Simulation summary

* β-gallium oxide, Ag atom occupying a Ga lattice site (Ag(Ga)), charge 0, spin 1, on the Ga site with 6 O at a mean 2.00 Å, about Cs symmetry: HSE06 net spin on all the Ag atoms 0.85 electrons, net spin on all the Ga atoms 0.00 electrons, net spin on all the O atoms 1.15 electrons
* hexagonal TaN (tantalum nitride) (P-6m2), vacancy-assisted Cd migration, occupying the Ta lattice site, associated with a missing Ta atom: RPBE on r2SCAN geometries (remark: not checked against measurements) solute-vacancy binding energy (positive if they attract) 0.76 eV
* HfO2:(Ca,W) in the polar Pca2₁ phase, on 3.12% and 3.12% of cation sites respectively, zero pressure, one Hf30CaWO64 SQS: r2SCAN+rVV10 effective coordination number of Ca 6.8, mean bond length of Ca 2.291 Å, effective coordination number of Hf 6.7, mean bond length of Hf 2.129 Å, effective coordination number of W 6.3, mean bond length of W 1.974 Å
* bare, unpassivated (0001) surface of the α polymorph of Al2O3, Br atom (bonded to Br) of intact adsorbed Br2, surface concentration Γ = 0.73 nm⁻²: HSE06 ΔSCF on r2SCAN+rVV10 geometries (remark: its lab check passed, but had no case like this; less sure, as electrons probably drifted into a level that the hole pulls down; a charge-transfer final state, so the main line may lie higher) core-level Br 3d5/2 binding energy (from the vacuum level of the adsorbate-free surface, calibrated to one measured line) 75.00 eV
* amorphous Al2O3 with an amorphous HfO2 overlayer, O atom (bonded to 3 Al at 1.73 to 1.94 Å; 3.7 Å from the defect's centre; 3.7 Å into the amorphous Al2O3 from the interface) at interstitial H (charge -1; 4.7 Å into the amorphous Al2O3 from the interface) in a stack: PBEsol ΔSCF on HSE06 geometries (remark: atoms' shifts narrowly missed their lab check; one small model of the interface; not converged with the cell's size) core-level O 1s binding-energy shift (relative to the mean line inside the amorphous Al2O3 without the defect) -0.30 eV, initial-state part of the O 1s shift (relative to the mean line inside the amorphous Al2O3 without the defect) -0.55 eV
* N_O near the a-Al2O3/a-InGa3Zn2O8 interface, 2.5 Å from interface 1 in a-InGa3Zn2O8, coordinated by 2 Ga and 2 Zn: HSE06 (remark: one site in one model; includes a wider rearrangement of the stack; this method missed its lab check) effective correlation energy U (charge 0) -0.36 eV
* TiSi (Pnma), randomly placed Si vacancies, 12.0 per 100 lattice sites, or 24% of the Si sites, begun with parallel moments: LDA on PBEsol geometries (remark: the lattice partly rebuilt itself on relaxing; a cell changed shape, which a film might not allow; not fully relaxed; relaxed without spin) density of states at the Fermi level 0.87 states/(eV atom)
* oxidation of the Si–H bond in the silicon cluster model Si(SiH3)3–H by peracetic acid in water, 3 additional explicit water molecules, 1 M etchant, single-step oxidation: PBE0-D3(BJ)/SMD//B3LYP-D4 (remark: this method missed its lab check) Gibbs energy of the transition state relative to the separated reactants (Si-O forms, H-O forms, Si-H breaks, O-O breaks and H transfer, 25 °C) 125.2 kJ/mol
* aqueous cleavage of the Si-O bond of Si(OH)3-OSi(CH3)3 (a cluster model of a silylated oxide or low-k film) by F⁻, 1 M etchant, 3 more waters treated explicitly, associative channel: ωB97M-V/SMD//B3LYP-D4 (remark: this method missed its lab check) Gibbs energy of the reactant complex relative to the separated reactants (25 °C) 13.4 kJ/mol, Gibbs energy of the first transition state relative to the separated reactants (Si-F forms, 25 °C) 50.2 kJ/mol, Gibbs energy of the intermediate relative to the separated reactants (adduct, 25 °C) 36.6 kJ/mol, Gibbs energy of the second transition state relative to the separated reactants (Si-O breaks, 25 °C) 75.6 kJ/mol, Gibbs energy of the product complex relative to the separated reactants (25 °C) 39.9 kJ/mol
* wurtzite gallium nitride (P63mc), vacancy-In pair (v(N)–In(Ga)), charge +2, spin 1/2, about Cs symmetry, nucleus: In with 3 N at 2.10 to 2.11 Å, part of the defect and with the most spin: DD-PBE0 on HSE06 geometries quadrupole coupling eQVzz/h of ¹¹⁵In 389 MHz, net spin on the atom (in its Voronoi cell) 0.240 electrons
* α-quartz SiO2(10-10) with 7.6 vicinal silanols per nm², etch step (*O)2SiF2 + HF(g) + H2O(g) → (*O)SiF3 + *OH + H2O(g) (HF breaking the Si-O back bond, with H2O as the proton's relay; once the site has reacted with 1 HF), 1.31 nm² cell: r2SCAN+rVV10 change in the cell's outward dipole (after the step, with any gaseous product gone, from the surface before the step) -0.22 e Å
* silicon dangling bond bonded to three N with P substituted for the silicon atom, near the interface of Si3N4 on the polar faces of Al0.25Ga0.75N, interface 2 between Al0.25Ga0.75N (N face, (000-1)) and amorphous Si3N4, 5.1 Å into the Si3N4: HSE06 (remark: one site in one model; the defect moves or rebonds away from this site) net spin moment (charge state +2) 0.00 μB, length of the P atom's shortest bond, to N (charge state +2) 1.518 Å, intrinsic atomic orbital (IAO) charge of the P atom (charge state +2) 1.68 e
* aqueous conversion of [Zr(C4H4O5)(H2O)5]²⁺ (distorted capped trigonal prismatic, singlet, ligand bound by 1 alcohol O and 1 carboxyl O, protonated at carboxyl O) to [Zr(C4H4O5)(H2O)6]²⁺ (dodecahedral, singlet, ligand bound by 1 alcohol O and 1 carboxyl O, protonated at carboxyl O), balanced by liquid water; ligand, in any protonation state: L-malate: r2SCAN-D4/SMD//B3LYP-D4 with no outer waters (remark: not checked against measurements) standard Gibbs energy change at 25 °C 6.9 kJ/mol
* cubic gallium phosphide, O-Mg pair (O(P)–Mg(Ga)), charge -1, spin 1/2, about Cs symmetry, nucleus: P with 4 Ga at 2.35 to 2.37 Å, 2.36 Å from the atom with the most spin, mean of 2 alike: HSE06 (remark: the isotropic part lacks core polarization) isotropic ³¹P hyperfine coupling a 120 MHz, axial ³¹P hyperfine coupling b (A∥ = a + 2b) 16.8 MHz
* reaction CpH* → (Cp)* + H* on Al/Cu-terminated η2-CuAl(001) (axes b < c < a): harmonic transition-state theory on RPBE//rev-vdW-DF2 log10 of the forward rate constant in s⁻¹ (200 °C) 6.2, log10 of the forward rate constant in s⁻¹ (300 °C) 7.5, log10 of the forward rate constant in s⁻¹ (400 °C) 8.4, log10 of the backward rate constant in s⁻¹ (300 °C, per site at unit coverages) 6.5, log10 of the reaction probability per collision from the gas (300 °C) -5.4
* wurtzite zinc oxide (P63mc), interstitial Fe atom (Fe(i)), within the relaxation time approximation at 300 K, 1 × 10^20 defects per cm^3, each with charge +3 and 5 unpaired electrons, no scattering by free carriers: PBEsol (partly with r2SCAN force constants) + T-matrix and Boltzmann transport (remark: the same calculation in r2SCAN missed its lab check on dopants that give free carriers; the defect's scattering is probably a little low; leaves out scattering by the defect's spin or reorientation) phonon frequency (below which 50% of the heat is carried) 1.5 THz, phonon mean free path (below which 50% of the heat is carried) 110 nm